- orthorhombic CaBC5 (space group Amm2): DFT (r2SCAN) net magnetic moment μ 0.00 μ_B/atom
- Ga5As2PS3 (space group Pmm2): DFT (r2SCAN) net magnetic moment μ 0.00 μ_B/atom
- hexagonal TaGa2N2 (space group P6_3/mmc): r2SCAN+rVV10 (remark: the magnetic order is undecided) net magnetic moment μ 0.11 μ_B/atom
- monoclinic Bi3NaO4I2 (space group Cm): hybrid DFT (HSE06) net magnetic moment μ 0.00 μ_B/atom
- GaSbO4 (space group Pmc21): hybrid DFT (HSE06) net magnetic moment μ 0.00 μ_B/atom
- orthorhombic Hf3Ac2O9 (space group Pmma): DFT (r2SCAN) net magnetic moment μ 0.00 μ_B/atom
- tetragonal Sn2Mg2Ba (space group P4/nmm): r2SCAN+rVV10 net magnetic moment μ 0.00 μ_B/atom
- hexagonal In4YbBa (space group P-6m2): DFT-PBE net magnetic moment μ 0.00 μ_B/atom
- orthorhombic indium(II) sulfide (space group Pnnm): DFT-PBE net magnetic moment μ 0.00 μ_B/atom
- monoclinic tricadmium tellurate: DFT (r2SCAN) net magnetic moment μ 0.00 μ_B/atom
- MgSiH6 (space group R-3): DFT-PBEsol net magnetic moment μ 0.00 μ_B/atom
- orthorhombic bismuth iodide (space group Cmcm): r2SCAN+rVV10 net magnetic moment μ 0.00 μ_B/atom
- orthorhombic PtPdAc2 (space group Amm2): DFT (r2SCAN) net magnetic moment μ 0.00 μ_B/atom
- tetragonal Hf2KN3 (space group I4/mmm): hybrid DFT (HSE06) net magnetic moment μ 0.00 μ_B/atom
- rhombohedral NbGaMg2O6 (space group R3): DFT (r2SCAN) net magnetic moment μ 0.00 μ_B/atom
- rhombohedral Mn2CoCuO6 (space group R3): r2SCAN+U net magnetic moment μ 0.20 μ_B/atom
- tetragonal Au2PdO4 (space group P4/m): DFT (r2SCAN) net magnetic moment μ 0.00 μ_B/atom
- tetragonal ZnCaO2 (space group P4/mmm): hybrid DFT (HSE06) net magnetic moment μ 0.00 μ_B/atom
- monoclinic VAgK2O5 (space group P2_1/m): r2SCAN+rVV10 net magnetic moment μ 0.00 μ_B/atom
- tetragonal Zn4RbSb3 (space group P4/mmm): r2SCAN+rVV10 net magnetic moment μ 0.00 μ_B/atom
- orthorhombic NbCuO2F2 (space group Cmcm): DFT (r2SCAN) net magnetic moment μ 0.00 μ_B/atom
- monoclinic LuCaC4 (space group C2/m): DFT (r2SCAN) net magnetic moment μ 0.00 μ_B/atom
- rhombohedral Y2PaC2H3 (space group R-3m): DFT (r2SCAN) net magnetic moment μ 0.00 μ_B/atom
- orthorhombic NiSeI (space group Pmmn): r2SCAN+rVV10 net magnetic moment μ 0.00 μ_B/atom
- Li2TiSiO5 (space group Pmn21): DFT (r2SCAN) net magnetic moment μ 0.00 μ_B/atom
- WB2O6 (space group C2): DFT (r2SCAN) net magnetic moment μ 0.00 μ_B/atom
- cubic Na3AsSe4 (space group I-43m): r2SCAN+rVV10 net magnetic moment μ 0.00 μ_B/atom
- AgYS2 (space group I41md): DFT (r2SCAN) net magnetic moment μ 0.00 μ_B/atom
- orthorhombic SnMoTi (space group Cmcm): DFT (r2SCAN) net magnetic moment μ 0.00 μ_B/atom
- trigonal bismuth telluride iodide (space group P3m1): r2SCAN+D4 net magnetic moment μ 0.00 μ_B/atom
- Rb2TlPb3F9 (space group P31m): DFT-PBEsol net magnetic moment μ 0.00 μ_B/atom
- KHTeO3 (space group P1): r2SCAN+rVV10 net magnetic moment μ 0.00 μ_B/atom